{"formula": "low-density non-crystalline InGaZnO4 (mass density 4.75 g/cm³)", "case": "O atom (bonded to 1 In and 2 Zn; 3.08 Å from the defect) at an O vacancy holding one H (charge -1; as H on metal; the missing O was bonded to 1 In and 2 Ga; nearest metals Ga at 1.6 Å, Ga at 1.8 Å, In at 2.3 Å, Zn at 3.2 Å and Zn at 3.2 Å)", "xc": "HSE06 on r2SCAN geometries", "remark": "such values missed their lab check; a learned potential made the glass; metals trap two of the electrons, and in HSE06 such forms are almost never as stable as charge +1", "quadrupole coupling C_Q of ¹⁷O [MHz]": 4.10}